First-principles data

Cu5Au6Zn (P2/m) by DFT (r2SCAN) → intensity reflection coefficient at 450 nm 49 %, intensity reflection coefficient at 550 nm 65 %, intensity reflection coefficient at 633 nm 79 %, intensity reflection coefficient at 650 nm 82 %
BaO4Sb2 (C2/m) by r2SCAN+rVV10 → electron effective mass m* 1.40 m_e
AuPd7Te2 (I4/mmm) by DFT (r2SCAN) → Pd 4d partial density of states at the Fermi level per eV per Pd atom 0.51, Au 5d partial density of states at the Fermi level per eV per Au atom 0.25, Te 5s partial density of states at the Fermi level per eV per Te atom 0.041, Te 5p partial density of states at the Fermi level per eV per Te atom 0.76
Cu4PdSc (F-43m) by DFT (r2SCAN) → Sc 3d partial density of states at the Fermi level per eV per Sc atom 1.47, Pd 4d partial density of states at the Fermi level per eV per Pd atom 0.13, Cu 3d partial density of states at the Fermi level per eV per Cu atom 0.20
As2BaO8Pu (C2/m) by r2SCAN shifted to the HSE06 gap → refractive index along the b axis at 589 nm 1.74, principal refractive index at 589 nm (20° from a) 1.76, n (λ = 589 nm, E at 24° to c) 1.81
CuGa2Ru (Cmme) by DFT (r2SCAN) → density of states at the Fermi energy 0.31 per eV per atom
InRbSe4Y2 (P-6m2) by r2SCAN+rVV10 shifted to the HSE06 gap → theoretical absorption onset relative to the band gap 0.92 eV, photon energy hν at the 10 per micron onset of direct absorption 3.21 eV, α at 589 nm (direct transitions only) 0.00 per μm, η_max of an ideal 0.5 μm thick solar cell (direct transitions only) 3.9 %
BiHfPZr (P-6m2) by DFT (r2SCAN) → intensity reflection coefficient at 450 nm 44 %, intensity reflection coefficient at 550 nm 46 %, intensity reflection coefficient at 633 nm 47 %, intensity reflection coefficient at 650 nm 47 %